Computed values

At the r²SCAN+SOC level, Ca₅RhPd₄ (P4/mmm, #123) (remark: doubtful: it includes the strain energy of another functional's geometry) shows a heat of formation of -0.58 eV per atom. According to r²SCAN+SOC, the (11-20) surface of TiNb3CN3 (R3m) (4.6 Å film) has a workfunction of 3.72 eV. According to BEEF-vdW, substitutional Sn on the In site (7-fold site) in Sr₃Au₂In₇ (C2/m, #12) (site fraction 1/21) (remark: doubtful: it includes the strain energy of another functional's geometry) has a substitution energy of -0.03 eV. According to HSE12s, delafossite SmCuO₂ has a largest atomic spin magnetic moment of 5.002 μB.